First-principles data

calcite-type ScBO3 [R-3c] was studied in DFT-r2SCAN, where its formation energy from the elements equals -3.27 eV atom⁻¹.
Within Slack's formula on r2SCAN's elastic constants, CaZn2N2 [P-3m1] is found to have a κ_L (Slack, 300 K) of 34.5 W m-1 K-1.
orthorhombic perovskite YScO₃ was studied in the RPA on formation and cohesion (on r2SCAN's orbitals), where its RPA cohesive energy equals 7.00 eV atom⁻¹ and its ΔE_f^RPA equals -3.89 eV atom⁻¹.
Within r2SCAN+rVV10, Ca₂H₃I [P-3m1] is found to have a bulk modulus B of 43 GPa.
Within r2SCAN+rVV10, a (001) slab of CsTa(PO₄)₂ [C2/m] is found to have a valence band maximum below the vacuum level of 5.75 eV.
A (113) slab of HfTa₃Si₂ [Fmm2] was studied in DFT-r2SCAN, where its surface energy σ equals 2.62 J/m².
Within DFT-r2SCAN, MgMnTe₄ [P2₁/c] is found to have a bulk modulus B of 42 GPa.
La₄BiTe₃ [I4/mmm] was studied in r2SCAN+rVV10, where its bulk modulus B equals 59 GPa.